Simulation summary

r²SCAN+rVV10 gives rhombohedral CsTlBr3 (space group #148) a CBM effective mass of 0.30 m0. r²SCAN+U+rVV10 predicts that SrCa2VCl8 (space group P2/m) has an electron m* at 13° relative to the c axis of 5.4 m0 and a conduction-band effective mass 13° off the bc-plane normal of 34 m0.